First-principles data

| compound | symmetry | system | method | remark | result |
|---|---|---|---|---|---|
| TiI₃ on a C54 TiSi₂(131) surface terminated by both Si and Ti atoms (indexed with a < b < c) | - | - | r2SCAN+rVV10//rev-vdW-DF2 | the same calculation in rev-vdW-DF2 missed its lab check on binding energies | free energy of adsorption with harmonic vibrational contributions at 200 °C and 10 Pa -3.16 eV; free energy of adsorption with harmonic vibrational contributions at 300 °C and 10 Pa -2.87 eV; free energy of adsorption with harmonic vibrational contributions at 400 °C and 10 Pa -2.58 eV |
| amorphous InGaZnO₄ generated with a cooling rate of 3 K/ps | - | Zn atom (with a share of the trapped electrons; neighbours O at 1.93, 2.05 and 2.20 Å; nearest metal Ga at 2.39 Å; 4.01 Å from the defect) at interstitial H (charge -1; as a hydroxyl; nearest metals Ga at 2.4 Å, Zn at 2.5 Å, Zn at 2.6 Å, In at 2.7 Å and In at 2.8 Å) | LAK ΔSCF on r2SCAN geometries | not checked against measurements; a learned potential made the glass; metals trap two of the electrons, and in HSE06 such forms are almost never as stable as charge +1; includes a lasting rearrangement of the glass; without the cell's charged background, about 0.2 eV higher per unit of positive charge | ΔBE(Zn 2p) relative to the Zn mean in the defect-free film 0.05 eV |
| bixbyite In2O3 | Ia-3 | Pd on In's site, S6-symmetric In site, charge +1, no free-carrier scattering, 1e20 defects/cm³ | PBEsol (partly with r2SCAN force constants) + T-matrix and Boltzmann transport | the same calculation in r2SCAN missed its lab check on dopants that give free carriers | LTC at room temperature with the defect modelled solely by its mass difference ΔM 12.8 W/(m·K) |
| beta-Ga2O3 | C2/m | interstitial Na, in the lowest form on its migration path | PBEsol | not checked against measurements | lowest principal value of the elastic dipole tensor for q = +1, EF = E_VBM (positive = expansive) 3.4 eV; P2 (principal elastic dipole components ordered P1 ≤ P2 ≤ P3, positive = expansive), q = +1, EF = E_VBM 12.5 eV; largest principal value of the elastic dipole tensor in charge state +1 with the Fermi level at the VBM (positive for lattice expansion) 17.4 eV |
| Ti2 cluster on Ta(110) | - | energetically preferred flat adsorption geometry | r2SCAN+rVV10 | - | d_min(Ti-Ti) in the cluster 3.04 Å; distance to the nearest surface Ta atom 2.59 Å; Bader net charge on the supported cluster (positive = electron-deficient) 0.98 e; net spin magnetisation of the cluster by Hirshfeld partitioning 0.0 μ_B; adhesion energy of the cluster to the support, without cluster relaxation energy (positive = attractive) 8.29 eV |
| a free-standing (010) film of 8 cation layers cut from monoclinic (P21/c) HfO2 | - | bare | HSE06 on r2SCAN+rVV10 geometries | this method missed its lab check; the k-mesh can miss a band edge | ionisation energy I from bulk Ev (mean of top and bottom faces) 9.01 eV |
| bare Cu(111) surface | - | ordered monolayer of the carboxylic acid C13H23F3O2 (R-COOH → RCOO* + ½ H2, R = 12,12,12-trifluorododecyl), areal density 3.64 nm⁻², 1-molecule supercell | BEEF-vdW on rev-vdW-DF2 geometries | this kind of calculation missed its lab check; such changes were mostly too negative | ΔWF upon coating -0.01 eV |
| wurtzite-type AlN with magnesium substituted on 12.5% and silicon on 12.5% of the cation sites | - | stress-free, Al₃₆Mg₆Si₆N₄₈ SQS supercell, one configuration, monodomain | r2SCAN+rVV10 | not checked against measurements | 33 component of the piezoelectric stress tensor e 1.48 C/m²; 31 component of the piezoelectric stress tensor e -0.58 C/m²; 15 component of the piezoelectric stress tensor e -0.32 C/m²; piezoelectric modulus e31,f of a laterally clamped film -1.03 C/m² |
| Si-I | - | Ga_{Si}–Cᵢ center, charge -1, Cs symmetry, local vibrational mode: the highest of 3 | r2SCAN | - | harmonic frequency 1074 cm-1; harmonic wavenumber for a supercell of 64 lattice sites with single-k-point sampling 1084 cm-1; harmonic wavenumber ν̃ with the defect's carbon-12 atom replaced by carbon-13 1039 cm-1 |
| tetragonal P42/nmc HfO₂ with La substituting 6.25% of the cation sites and charge-compensating vacancies on 1.56% of the O sites | - | in-plane cell vectors of the polar phase's (111) plane scaled by -1% biaxial strain, own orientation of lowest energy, one special quasi-random Hf₃₀La₂O₆₃ cell | LDA | the same calculation in r2SCAN+rVV10 missed its lab check; the tetragonal cell is distorted, and is tetragonal only on average | direction-averaged clamped-strain static permittivity 33.5; static relative permittivity perpendicular to the film plane, strain held fixed, 4-fold axis inclined about 55° to the normal 39.2; lowest eigenvalue of the clamped static dielectric tensor 23.9; intermediate principal clamped static permittivity ε^S 29.9; largest principal static dielectric constant at fixed strain 46.8 |
| free-standing 2H-WS₂ monolayer with an Cr interstitial inside the layer | - | - | HSE06 | the same atoms are lower as another defect; such values missed their lab check | (+/0) CTL above the VBM 0.33 eV; (+/0) CTL below the CBM 2.03 eV; vacuum-aligned ε(+1/0) -5.78 eV; (0/-) CTL above the VBM 1.87 eV; (0/-) CTL below the CBM 0.49 eV; vacuum-aligned ε(0/-1) -4.25 eV |
| H₃PO₄-mediated hydrolytic Si-O cleavage of SiF₃-OB(OH)₂ (a cluster representing borosilicate glass) in water | - | microsolvated by 3 extra waters, 1 mol/L etchant, associative route | PBE0-D3(BJ)/SMD//B3LYP-D4 | this method missed its lab check; the change with temperature is unreliable | log10 of the Eyring rate constant per bond (s⁻¹) at 80 °C and 1 M etchant 5.2; log10 of the Eyring rate constant per bond (s⁻¹) at 160 °C and 1 M etchant 4.6 |
| GaN(10-10), with one OH on each top Ga and one H on each top N | - | etch step *Ga + *OH + HF(g) → *Ga-F + H2O(g) (HF turning OH into H2O), 0.99 nm² cell | r2SCAN+rVV10 | not checked against measurements | E_ads of the reactant (negative if bound) -0.87 eV; net energy change from isolated reactants to isolated products -0.25 eV; rxn energy (sep. reactants → sep. products, best site found) -0.25 eV; energy of the adsorbed products relative to the separated reactants -0.87 eV; desorption energy E_des of the volatile product 0.62 eV |
| amorphous In-Zn-O with In:Zn = 1:1 | - | Zn atom (bonded to 4 O; 3.04 Å from the defect) at interstitial H (charge -1; as a hydroxyl; nearest metals In at 2.3 Å, In at 2.7 Å, Zn at 2.8 Å, In at 2.8 Å and Zn at 3.0 Å) | HSE06 on r2SCAN geometries | such values missed their lab check; a learned potential made the glass; it may ionize in a larger cell; metals trap two of the electrons, and in HSE06 such forms are almost never as stable as charge +1; includes a lasting rearrangement of the glass | nuclear quadrupole coupling constant C_Q of ⁶⁷Zn 23.8 MHz |
| intermediate in the aqueous cleavage of the Si-H bond of Si(GeH3)2F-H (a cluster model of SiGe) by F⁻ | - | 3 further explicit waters, etchant at 1 mol/L, associative path; at this point: adduct | B3LYP-D4/C-PCM | - | Si–H distance to the leaving group 1.485 Å |
| polar Pca2_1 Hf₀.₅Zr₀.₅O₂(001) slab between two RuAl(110) electrodes held at the same potential | - | 8 cation planes thick, ordered alloy, CsCl-type RuAl strained to fit the film, abrupt single-domain model, polarization counted from cubic fluorite, polarized from bottom to top, with one O vacancy in the outermost layer at the bottom interface, one per 79 Å², neutral cell | PBEsol with a finer k-mesh on r2SCAN+rVV10 geometries | not checked against measurements | uncorrected vacancy formation energy referenced to O₂ at 0 K 3.61 eV |